Within r²SCAN, In2BiSbS4 (space group P2/m) is found to have a density of 5.640 g/cm³, a mean distance to the nearest neighbour of 2.633 Å, a mean distance from Bi to its 2 nearest neighbours of 2.747 Å and a mean distance from Sb to its 2 nearest neighbours of 2.705 Å. A neutral iodine vacancy defect (Vac_{I}) (next to 1 Mn and 2 Pb) in PbMn2I6 (lead manganese iodide) (space group C2/m) (pure-element reservoirs, 36-atom supercell) was studied in r2SCAN+D3(BJ), where its formation energy equals 2.71 eV. A slab cut parallel to the (001) plane of V-Cu-Al compound VCuAl (thickness ~8 Å, Au replacing the outermost Cu atoms) was studied in HSE06, where its density of states within about 0.2 eV of the Fermi level equals 0.477 states/eV per atom. The (110) surface of zinc-blende BP (space group F-43m) (14.4 Å film) was studied in PBEsol, where its surface energy equals 2.21 J/m2. Within r²SCAN, carbon incorporated on the nitrogen sublattice (C_{N}) (site 2 of 5) in ordered Hf0.6Zr0.2Ti0.2N (space group R3m) (1 of 20 replaced) is found to have a substitution energy of 1.18 eV. Within HISS, the (10-10) facet of Zr6AlAs2 (zirconium aluminum arsenide) (space group P-62m) (19.0 Å thick film) (remark: doubtful: it includes the strain energy of another functional's geometry) is found to have a surface energy of 1.84 J/m2. Within PBEsol, a neutral strontium vacancy defect (Vac_{Sr}) (site 1 of 2) in SrBiO3 (strontium bismuth oxide) (space group R3) (pure-element reservoirs, 30-atom supercell) is found to have a formation energy of 7.16 eV. A neutral cadmium-on-tellurium antisite (Cd_{Te}) (site 3 of 5) in ordered Cd0.4Zn0.6Te (space group R3m) (pure-element reservoirs, 40-atom supercell) was studied in HSE06 (remark: doubtful: it includes the strain energy of another functional's geometry), where its formation energy equals 3.47 eV. Within r2SCAN+SOC, the (100) facet of LuCu2Si2 (lutetium copper silicide) (space group I4/mmm) (3.9 Å thick film) is found to have a density of states within about 0.2 eV of the Fermi level of 0.266 states/eV per atom. The (100) facet of Ba-Mg-Zn-Ga compound BaMgZnGa2 (space group I-4m2) (9.1 Å thick film) was studied in r²SCAN, where its surface energy equals 0.85 J/m2. Sc6S5 (scandium sulfide) (space group C2/m) was studied in r²SCAN, where its density of states within about 0.4 eV of the Fermi level equals 0.501 states/eV per atom. Vanadium incorporated on the molybdenum sublattice (next to 1 S, 2 Se and 3 Te) in Mo3S2SeTe3 (space group Cm) (1 of 15 replaced) was studied in LDA (remark: doubtful: it includes the strain energy of another functional's geometry), where its substitution energy equals -0.26 eV. Within PBEsol, hafnium incorporated on the niobium sublattice (Hf_{Nb}) (site 3 of 6) in ordered NbAs0.5P0.5 (space group Cm) (x_Hf = 8.33%) is found to have a density of states within about 0.4 eV of the Fermi level of 0.398 states/eV per atom. The (100) facet of MoP2 (molybdenum phosphide) (space group Cmc21) (7.8 Å thick film) was studied in HISS, where its density of states within about 0.2 eV of the Fermi level equals 0.361 states/eV per atom. Within r²SCAN, the Y-Sc-Ni compound YSc3Ni4 (space group R-3m) is found to have a lattice constant a of 4.464 Å, a lattice constant c of 23.09 Å, a density of 5.733 g/cm³, a mean distance to the nearest neighbour of 2.676 Å and a shortest distance between two atoms of 2.567 Å. Within LDA, a neutral Al vacancy (next to 1 Ag, 8 Al, 1 Cu and 2 W) in W2AgCuAl8 (space group P312) (36-atom cell, from the pure elements) (remark: doubtful: it includes the strain energy of another functional's geometry) is found to have a formation energy of 2.05 eV. Within HSE06, the Gd-Ag compound GdAg2 (space group I4/mmm) is found to have a net magnetic moment of 2.41 μB/atom. A neutral hydrogen vacancy defect (Vac_{H}) in Y2SSeH2 (space group P-3m1) (supercell of 54 atoms) was studied in SCAN+rVV10, where its net spin moment of the cell equals 1 μB and its largest spin moment on one atom equals 0.162 μB. Within PBEsol, Na2ThAg2Se4 (sodium thorium silver selenide) (space group C2/m) is found to have a transverse speed of sound in a polycrystal of 1.468 km/s and an elastic Debye temperature of 169.3 K. The (010) facet of Mg-Cu compound Mg2Cu (space group Fddd) (6.7 Å thick film) was studied in BEEF-vdW, where its work function equals 3.88 eV. Within PBEsol, the (111) surface of δ-TiH2 (space group Fm-3m) (10.1 Å film) is found to have a work function of 4.28 eV. Within PBEsol, Ca4Po3Te (space group Pm-3m) is found to have a hole mass (harmonic mean over directions) of 0.233 m_e, a shear modulus (Hill average) of 22.74 GPa, a Young's modulus (Hill average) of 56.67 GPa, a highest zone-centre vibration of the computed cell of 162.7 cm⁻¹, an energy of mixing from CaPo and CaTe in the Fm-3m structure of 3.939 meV/atom and a Poisson's ratio (Hill average) of 0.246. Within r2SCAN+rVV10, manganese incorporated on the copper sublattice (Mn_{Cu}) in AgCu2PS4 (space group I-42m) (1 of 8 replaced) is found to have a net spin moment of the cell of 4 μB and a largest spin moment on one atom of 3.721 μB. An isolated sheet of Bi3Sb3S4Te5 (space group P1) (2-layer stack) was studied in r2SCAN+D3(BJ) (remark: doubtful), where its ionization energy equals 4.77 eV.